According to PBE, Cd2Zn3S4Se (space group R3m) (-3.6% biaxial strain in the (0001) plane) has a theoretical E_gap of 0.6 eV.